First-principles data

KNa3Ba2Sn2O8 (P1) by MACE-MPA-0 (machine-learned potential) -> bulk modulus 50 GPa
wurtzite AlN (P63mc), (10-10) surface, 8.1 Å film by HSEsol -> calculated minimum direct energy gap 3.764 eV; vs experiment: bulk AlN (wurtzite, P63mc): band gap 6.2 eV (298 K)
AlGaTi2(110) surface (Pmmm, orthorhombic), 6.9 Å film by PBEsol -> E_vac − EF 4.38 eV
titanium(II) selenide (TiSe) (Pnma, orthorhombic), (001) slab, 15.7 Å film by PBE -> density of states within about 0.2 eV of the Fermi energy 0.924 states/eV per atom
InMg5 (P-62m, hexagonal) by r2SCAN (remark: doubtful) -> density of states within about 0.4 eV of the Fermi energy 0.362 states/eV per atom
In6Ga2Te7S (Amm2) by rVV10 (remark: doubtful: it includes the strain energy of another functional's geometry) -> formation energy -0.31 eV per atom
β-digallium triselenide, neutral Ga vacancy (site 1 of 2), 30-atom cell, Ga-rich by PBEsol -> defect formation enthalpy ΔHf 2.91 eV
Al5GaSb6(010) surface (Cm, monoclinic), 19.8 Å film by vdW-DF2 (remark: doubtful: it includes the strain energy of another functional's geometry) -> surface energy per unit area 0.57 J/m2
MoO6W (P4mm, tetragonal), under +1.5% of biaxial strain in the (001) plane by PBEsol -> unit cell dimension a 5.384 angstrom, c-axis length 3.918 angstrom
magnesium metasilicate ilmenite by r2SCAN (remark: doubtful: it includes the strain energy of another functional's geometry) -> formation energy -2.96 eV per atom; vs experiment: formation enthalpy -1490 kJ/mol (ilmenite, 298 K)
Mg2Zn3O5 (Cm), Ag substituting for Zn (site 3 of 3), 1 in 9 by r2SCAN -> net μ_spin per cell 1 Bohr magnetons, maximum local spin moment 0.268 Bohr magnetons
1T'-molybdenum(IV) telluride, two-dimensional structure, 2 layers by PBE+D3(BJ) -> cleavage energy 0.61 J/m2
Al8S3Se5 (Pm, monoclinic), Sn-for-Al substitution (site 7 of 8), 1 in 16 by PBE+D3(BJ) -> unit cell dimension a 6.339 angstrom, b lattice parameter 3.662 angstrom, c-axis length 16.14 angstrom, average distance from the impurity site to the 4 nearest atoms 2.642 angstrom, ΔV_atom/V_atom -0.275 %
niobium mononitride (NbN) (I41md, tetragonal), (110) slab, 7.1 Å film by PBE -> ionization potential 2.74 eV
MoSe3TeW (P2/m, monoclinic) by MACE-MPA-0+D3(BJ) (machine-learned potential) -> formation energy -0.52 eV per atom
C2HfZr(010) surface (Pmmn, orthorhombic), 7.0 Å film by PBE -> density of states within about 0.2 eV of the Fermi energy 0.168 states/eV per atom
tungsten(IV) selenide (WSe2), neutral W vacancy in a sheet, 36-atom cell, W-rich by MACE-MPA-0 (machine-learned potential) -> defect formation enthalpy ΔHf 2.77 eV
BaF4Fe (Cmc21, orthorhombic) by PBE -> maximum local spin moment 3.338 Bohr magnetons; vs experiment: ordered moment 4.2 μB (for Fe)
AuCu5, thin film exposing the (001) face, about 13 Å thick ({111} on the underlying cubic axes), with Zn for the outermost Cu by PBE -> E_vac − EF 4.34 eV
HfWN2 (P-6m2) by PET-MAD-S 1.6 (machine-learned potential) -> formation energy -1.00 eV per atom
V2MoO8, sheet by r2SCAN -> formation energy -2.25 eV per atom
chalcopyrite magnesium silicon arsenide(110) surface, 10.5 Å film by LDA -> electron affinity 4.47 eV
In2SSe (P63mc, hexagonal), two-dimensional structure, 1 layer by r2SCAN+D3(BJ) -> formation energy -0.65 eV per atom
Li3NbTe4 (P-43m) by TPSS -> electron band mass 1.45 m_0